Computed values

Within PBEsol ΔSCF on r2SCAN+rVV10 geometries, a surface Si atom (bonded to 3 N; 0.1 Å below the adsorbate-free surface's top heavy atom) beside intact adsorbed O3 on bare β-Si3N4(10-10) (coverage 0.76 per nm²) (remark: its lab check passed, but had no case like this; a bond of the surface opens) is found to have a core-level Si 2p3/2 binding energy (from the vacuum level of the adsorbate-free surface, calibrated to one measured line) of 108.35 eV and a core-level Si 2p3/2 binding-energy shift (relative to the substrate's own line) of 1.08 eV.